DFT results

With DFT-HSE06, we obtain for ZnNi$_{5}$ intermetallic (P6/mmm) (remark: doubtful: it includes the strain energy of another functional's geometry) an energy relative to the Cmmm phase of 221.9 meV atom⁻¹. Calculations on Sr2Au2Bi (Immm) with vdW-DF2 (remark: doubtful: it includes the strain energy of another functional's geometry) yield an energy relative to the Cmmm phase of 39.62 meV atom⁻¹. Calculations on La$_{4}$PTe$_{3}$ (I4/mmm) with DFT-HSE06 (remark: doubtful: it includes the strain energy of another functional's geometry) yield an energy relative to the Cmmm phase of 44.31 meV atom⁻¹. Calculations on U3O8 (Cmmm) (started as C222) with HSE12s (remark: doubtful: it includes the strain energy of another functional's geometry) yield an energy relative to the Cmmm phase of 0.02 meV atom⁻¹. With TPSS, we obtain for AuZn5 (Amm2) (remark: doubtful: it includes the strain energy of another functional's geometry) an energy relative to the Cmmm phase of -14.68 meV atom⁻¹. Calculations on NbSi (niobium silicide) (Amm2) with DFT (LDA) (remark: doubtful: it includes the strain energy of another functional's geometry) yield an energy relative to the Cmmm phase of -21.25 meV atom⁻¹. Calculations on Mg$_{5}$Y intermetallic (P6/mmm) with MEAM (force field) yield an energy relative to the Cmmm phase of 134.2 meV atom⁻¹. With DFT (LDA), we obtain for Mo2Co3Al (P63/mmc) (remark: doubtful: it includes the strain energy of another functional's geometry) an energy relative to the Cmmm phase of -42.03 meV atom⁻¹.